With r²SCAN, we obtain for a free-standing [100] nanowire (d = 0.43 nm) of nickel disilicide (NiSi2) in #225 (6 atoms per unit cell, composition Ni2Si4) a N_broken/N_bulk for bonds no longer than 2.8 Å in the ideal cut of 50 % and a fraction of undercoordinated atoms in the ideal bulk-cut structure of 100 %.

With r²SCAN, we obtain for a free-standing [0001] nanowire (d = 1.22 nm) of ruthenium (Ru) in #194 (37 atoms in one repeat length) a N_broken/N_bulk for bonds no longer than 3.17 Å in the ideal cut of 20 % and a fraction of undercoordinated atoms in the ideal bulk-cut structure of 65 %.

With r²SCAN, we obtain for a free-standing [100] nanowire (d = 0.46 nm) of tungsten disilicide (WSi2) in #139 (4 atoms per unit cell, composition W2Si2) a N_broken/N_bulk for bonds no longer than 3.13 Å in the ideal cut of 55 % and a fraction of undercoordinated atoms in the ideal bulk-cut structure of 100 %.

Calculations on a free-standing [110] nanowire (d = 1.32 nm) of silver (Ag) in #225 (23 atoms in one repeat length) with r²SCAN yield a N_broken/N_bulk for bonds no longer than 3.48 Å in the ideal cut of 20 % and a fraction of undercoordinated atoms in the ideal bulk-cut structure of 61 %.

Calculations on a free-standing [110] nanowire (d = 1.09 nm) of niobium (Nb) in #229 (24 atoms in one repeat length) with r²SCAN yield a N_broken/N_bulk for bonds no longer than 3.45 Å in the ideal cut of 27 % and a fraction of undercoordinated atoms in the ideal bulk-cut structure of 75 %.

Calculations on a free-standing [10-10] nanowire (d = 0.81 nm) of molybdenum phosphide (MoP) in #187 (20 atoms per unit cell, composition Mo10P10) with r²SCAN yield a N_broken/N_bulk for bonds no longer than 2.94 Å in the ideal cut of 32 % and a fraction of undercoordinated atoms in the ideal bulk-cut structure of 80 %.

With r²SCAN, we obtain for a free-standing [100] nanowire (d = 1.26 nm) of molybdenum (Mo) in #229 (25 atoms in one repeat length) a N_broken/N_bulk for bonds no longer than 3.28 Å in the ideal cut of 22 % and a fraction of undercoordinated atoms in the ideal bulk-cut structure of 64 %.

Calculations on a free-standing 0.46 nm diameter [100] nanowire of MoSi2 in I4/mmm (4 atoms per repeat, as Mo2Si2) with r²SCAN yield a N_broken/N_bulk for bonds no longer than 3.13 Å in the ideal cut of 55 % and a fraction of undercoordinated atoms in the ideal bulk-cut structure of 100 %.

Calculations on a free-standing 0.55 nm diameter [110] nanowire of Au in Fm-3m (4 atoms per repeat) with r²SCAN yield a N_broken/N_bulk for bonds no longer than 3.5 Å in the ideal cut of 46 % and a fraction of undercoordinated atoms in the ideal bulk-cut structure of 100 %.

With r²SCAN, we obtain for a free-standing 0.57 nm diameter [110] nanowire of RhAl in Pm-3m (8 atoms per repeat, as Al4Rh4) a N_broken/N_bulk for bonds no longer than 3.09 Å in the ideal cut of 46 % and a fraction of undercoordinated atoms in the ideal bulk-cut structure of 100 %.

With r²SCAN, we obtain for a free-standing [100] nanowire (d = 2.16 nm) of scandium trialuminide (Al3Sc) in #221 (88 atoms per unit cell, composition Al66Sc22) a N_broken/N_bulk for bonds no longer than 3.47 Å in the ideal cut of 13 % and a fraction of undercoordinated atoms in the ideal bulk-cut structure of 41 %.

With GGA-PBEsol, we obtain for a free-standing [100] nanowire (d = 0.55 nm) of cobalt aluminide (CoAl) in #221 (6 atoms per unit cell, composition Al3Co3) a N_broken/N_bulk for bonds no longer than 2.93 Å in the ideal cut of 43 % and a fraction of undercoordinated atoms in the ideal bulk-cut structure of 100 %.

Calculations on a free-standing [100] nanowire (d = 0.93 nm) of ruthenium monosilicide (RuSi) in #221 (16 atoms per unit cell, composition Ru8Si8) with r²SCAN yield a N_broken/N_bulk for bonds no longer than 3.03 Å in the ideal cut of 27 % and a fraction of undercoordinated atoms in the ideal bulk-cut structure of 75 %.

Calculations on a free-standing [10-10] nanowire (d = 0.87 nm) of osmium (Os) in #194 (20 atoms in one repeat length) with r²SCAN yield a N_broken/N_bulk for bonds no longer than 3.21 Å in the ideal cut of 30 % and a fraction of undercoordinated atoms in the ideal bulk-cut structure of 80 %.

Calculations on a free-standing [100] nanowire (d = 0.42 nm) of nickel monosilicide (NiSi) in #62 (6 atoms per unit cell, composition Ni3Si3) with r²SCAN yield a N_broken/N_bulk for bonds no longer than 2.72 Å in the ideal cut of 52 % and a fraction of undercoordinated atoms in the ideal bulk-cut structure of 100 %.

Calculations on a free-standing 0.96 nm diameter [110] nanowire of NbAs in I41md (20 atoms per repeat, as Nb10As10) with r²SCAN yield a N_broken/N_bulk for bonds no longer than 3.16 Å in the ideal cut of 23 % and a fraction of undercoordinated atoms in the ideal bulk-cut structure of 70 %.